Computed values

rev-vdW-DF2 predicts that an ordered monolayer of the amine C12H27N (R-NH2 → RNH2*, R = dodecyl) on bare CoSi2(111), ending in a Si-Co-Si trilayer (remark: this kind of calculation missed its lab check; at one density or more, not every molecule is bonded to the surface) has a packing density with the lowest energy per molecule (out of 3.28, 4.1 and 5.47) of 3.28 molecules/nm².
rev-vdW-DF2 predicts that an ordered monolayer of the carboxylic acid C7H5F9O2 (R-COOH → RCOO* + ½ H2, R = 1H,1H,2H,2H-perfluorohexyl) on Mo(110) (clean surface) (remark: this kind of calculation missed its lab check; at one density or more, a carboxylate has bent over, and binds through its carbon too) has a packing density with the lowest energy per molecule (out of 2.38, 2.86 and 3.58) of 2.38 molecules/nm².